Simulation summary

Task: estimate the r2SCAN result for InPtLa in Pnma, No. 62.
Answer: ΔH_f -1.09 eV/atom

Task: estimate the PBEsol, on the structure from r2SCAN+rVV10, of the electrons alone result for CoPS in Pca21, No. 29.
Answer: PBEsol refractive index 4.520 and PBEsol birefringence 0.009

Q: What does r2SCAN+rVV10 give for VThB4 in Cmmm, No. 65?
A: The total magnetic moment per atom is 0.00 μB/atom.

Task: estimate the r2SCAN+U result for Fe5NiNa3F18 in P321, No. 150 (remark: the magnetic order is undecided).
Answer: total magnetic moment per atom 0.19 μB/atom

Q: What does r2SCAN+rVV10 give for AlScCO in P-3m1, No. 164?
A: The ρ is 3.58 g/cm3, the energy relative to competing phases is 39 meV/atom and the E_coh is 6.55 eV/atom.

Task: estimate the r2SCAN result for CoBe in Pm-3m (no spin).
Answer: ΔH_f -0.17 eV/atom

Q: What does PBE give for Ir9V7 in I4/mmm, No. 139?
A: The maximum local magnetic moment is 0.65 Bohr magnetons, the μ_0M_s is 0.09 T, the absolute value of the spin polarization at E_F is 4 % and the energetic preference for ferromagnetism over the lowest-lying alternative ordering is 5 meV per magnetic atom.

Task: estimate the r2SCAN+rVV10 result for TeO2 in P-421m, No. 113.
Answer: bulk modulus B_0 42 GPa
Measurements on TeO2 (paratellurite, P41212) find a bulk modulus of 43.7 GPa (298 K, adiabatic).